VMnCoCu in Pmmm | LDA (remark: doubtful) | minimum optical phonon frequency ω_min at the Γ point (imaginary modes negative) 184.0 cm⁻¹
C24H18N6 in P-1 | PET-OMAD-S+D3(BJ) (machine-learned potential) | minimum optical phonon frequency ω_min at the Γ point (imaginary modes negative) 33.65 cm⁻¹
Al4P3As in R3m, fixed Ga4P3As cell | PBEsol | minimum optical phonon frequency ω_min at the Γ point (imaginary modes negative) 66.11 cm⁻¹ | mean high-frequency relative permittivity 8.547 | polarization-averaged long-wavelength refractive index 2.924 | birefringence (ne − no) 0.001
Mg2LaTaO6 in R-3 | PBEsol | minimum optical phonon frequency ω_min at the Γ point (imaginary modes negative) 75.32 cm⁻¹
Cd5ZnS5Te in P3m1 | Stillinger-Weber (force field) | minimum optical phonon frequency ω_min at the Γ point (imaginary modes negative) 38.30 cm⁻¹
Sr2MgSn3 in Cm | PBEsol | minimum optical phonon frequency ω_min at the Γ point (imaginary modes negative) 65.18 cm⁻¹
RePd12 in Im-3 | PET-OMat-S (machine-learned potential) | minimum optical phonon frequency ω_min at the Γ point (imaginary modes negative) 79.97 cm⁻¹
C19H15NO6S4 in P-1, pressure: 0.5 GPa | r2SCAN+D3(BJ) (remark: doubtful: the cell isn't fully relaxed) | minimum optical phonon frequency ω_min at the Γ point (imaginary modes negative) 25.74 cm⁻¹
SmZn2Ge2 in I4/mmm | PET-OMat-S (machine-learned potential) (remark: doubtful: it relaxed to a cell whose proportions differ from the given one's by over 8%) | minimum optical phonon frequency ω_min at the Γ point (imaginary modes negative) 65.50 cm⁻¹
Hg4ZnSe2Te3 in R3m | SevenNet-0 (machine-learned potential) | minimum optical phonon frequency ω_min at the Γ point (imaginary modes negative) 15.19 cm⁻¹
MnAl6Sn2 in P-62m | MACE-MPA-0 (machine-learned potential) | minimum optical phonon frequency ω_min at the Γ point (imaginary modes negative) 61.43 cm⁻¹
TiCrFe2Ir2Al2 in P-4m2 | SevenNet-l3i5 (machine-learned potential) (remark: not the ground state) | minimum optical phonon frequency ω_min at the Γ point (imaginary modes negative) 93.65 cm⁻¹